PBE+D3(BJ) gives a (11-20)-oriented surface of trigonal ordered In0.5Ga0.5As (#156) (film thickness 6.3 Å) an electron affinity of 4.20 eV.
In the lab, undoped AgInTe2 (chalcopyrite, I-42d) shows a band gap of 0.96 eV. DFT-PBE gives a neutral Te antisite on the In site (Te_In) in chalcopyrite silver indium telluride (32-atom simulation cell) a calculated widest gap near the Fermi level of 0.287 eV and a calculated gap between filled and empty levels of 0.000 eV.
DFT-r2SCAN predicts that a (11-20)-oriented surface of hexagonal intermetallic PtAu (#187) (film thickness 9.7 Å) has a work function of 5.18 eV.
DFT-PBE gives a film with its surfaces parallel to the (11-20) planes of hafnium tungsten carbide (HfWC) (~8 Å thick) a lattice constant a of 5.030 Å, a lattice constant b of 5.407 Å, a mean distance to the nearest neighbour of 2.115 Å and a height between the outermost atoms of 6.332 Å.
DFT-PBE predicts that S at the P position (S_P) (site 2 of 5) in a sheet of Ge5SiAsP5 (x_S = 10%) (remark: doubtful) has a work function of 4.16 eV.
DFT-PBEsol gives a (110)-oriented surface of cubic manganese iron palladium silicide (MnFePdSi) (#216) (film thickness 8.2 Å) a density of states within about 0.2 eV of the Fermi level of 0.722 states/eV per atom, a spin polarisation near the Fermi level of 13.51 % and a largest spin moment on one atom of 3.542 μB.
DFT-r2SCAN gives a neutral Te antisite on the Se site (Te_Se) in a sheet of ordered GaTe0.25Se0.25S0.5 (32-atom simulation cell) (remark: doubtful) an ionization potential of 5.72 eV.
Experimentally, bulk GaSb (zincblende, F-43m) has a band gap of 0.75 eV (300 K, direct). DFT (LDA) gives a (110)-oriented surface of zinc blende gallium antimonide (#216) (film thickness 4.3 Å) a calculated band gap of 0.87 eV.
r2SCAN+D3(BJ) gives hexagonal BiTeF (#186) a lattice constant a of 4.161 Å and a lattice constant c of 10.80 Å.
PET-OMat-S (machine-learned potential) gives Pb at the Zr position (Pb_Zr) in NiAs-type zirconium monotelluride (#194) (1 in every 18 substituted) a substitution energy of 2.17 eV.
DFT-PBE predicts that a (11-20)-oriented surface of trigonal ordered Sc0.5Ga0.25Al0.25N (#156) (film thickness 8.3 Å) (remark: doubtful: it includes the strain energy of another functional's geometry) has a surface energy of 1.48 J/m².
PBE+D3(BJ) gives I at the Se position (I_Se) in permingeatite (Cu3SbSe4) (1 in every 16 substituted) (remark: doubtful: it includes the strain energy of another functional's geometry) a substitution energy of 0.04 eV.
DFT-PBE gives a (111)-oriented surface of cubic intermetallic Co3Fe (#221) (film thickness 8.0 Å) (remark: doubtful) a net magnetic moment of 1.88 μB per atom.
PBE+D3(BJ) gives rhombohedral Ga2NAs (#160) (remark: doubtful: it includes the strain energy of another functional's geometry) a formation energy of 0.15 eV per atom.
DFT-PBEsol predicts that Pb substituting for In in Sc3InN4 (I4/mmm) (1 in 4) has a substitution energy of 2.34 eV.
PET-OMat-S (machine-learned potential) gives a sheet of Cr2BrCl5 (remark: doubtful: the cell and its end members may not have kept one structure) an energy of mixing from CrBr3 and CrCl3 as such sheets of 1.483 meV/atom.